DFT results

aqueous conversion of [TeO2(C2H3O2)(OH)3]²⁻ (octahedral, singlet, ligand bound by 1 carboxyl O) to [TeO3(C2H3O2)(OH)]²⁻ (trigonal bipyramidal, singlet, ligand bound by 1 carboxyl O), balanced by liquid water; ligand, in any protonation state: acetate | LC-ωPBE-D3(BJ)/SMD//B3LYP-D4 with no outer waters (remark: not checked against measurements) | standard Gibbs energy change (ΔG°, 25 °C): 7.2 kJ/mol
α-cristobalite SiO2(101) surface with 4.9 single silanol groups per nm², band of the Si-O stretch of OH bonded to Si (the lower in wavenumber of 2 such; 2 modes per cell) at the reacting site after the step O-Ru(C5H5)* + HCOOH → O-Ru(O2CH)* + CpH (earlier: RuCp2 binds at O-H and loses Cp as CpH), 1.6 nm² cell | rev-vdW-DF2 (remark: not checked against measurements; the product may have lower forms) | IIR per cell (E ⊥ surface): 4.1 km/mol
missing In atom with H added, near the boundary of amorphous HfO2 on amorphous In2O3, 0.8 Å into the amorphous In2O3 from interface 1 | DFT-HSE06 (remark: one site in one model; not checked against measurements) | Eb(H) referenced to H interstitial 4.9 Å inside a-In2O3, bound > 0, EF = EC of a-In2O3: 0.40 eV
zinc-blende GaP in F-43m, Ni on Ga's site, in its lowest form at each charge | DFT-HSE06 (remark: the spin is unsure; not checked against measurements) | thermodynamic transition level ε(0/-1) relative to the valence band maximum at a hydrostatic volumetric strain of -1.5%: 0.369 eV | thermodynamic transition level ε(0/-1) relative to the valence band maximum at a hydrostatic volumetric strain of +1.5%: 0.338 eV | (0/-1) transition level above the valence band maximum under -2% biaxial (001) in-plane strain, for the lowest-energy orientation: 0.271 eV | (0/-1) transition level above the valence band maximum under +2% biaxial (001) in-plane strain, for the lowest-energy orientation: 0.153 eV | Fermi level above EV at which the stable charge state changes between 0 and -1, for the lowest-energy defect orientation at -1% strain under uniaxial stress along [110]: 0.285 eV | Fermi level above EV at which the stable charge state changes between 0 and -1, for the lowest-energy defect orientation at +1% strain under uniaxial stress along [110]: 0.281 eV